First-principles data

- L12 TiIr3, at 2 GPa: HSE DOS near EF (about ±0.2 eV) 0.483 states/eV per atom, Fermi velocity averaged over the Fermi surface 5.769 10⁵ m/s, GH 216.9 GPa, E_Hill 537.9 GPa, single-crystal elastic constant C11 546.5 GPa, single-crystal elastic constant C12 243.2 GPa
- Cu7Au2 [P-31m]: rMS-RPBEl (remark: doubtful: it includes the strain energy of another functional's geometry) heat of formation 0.00 eV per atom
- carbon disulfide (CS2) [P4_2/mnm], at 1.5 GPa: HSE06+D3(BJ) computed min. direct gap 3.471 eV
- platinum aluminum germanide (Pt7AlGe2) [I4/mmm]: GGA-PBEsol heat of formation -0.51 eV per atom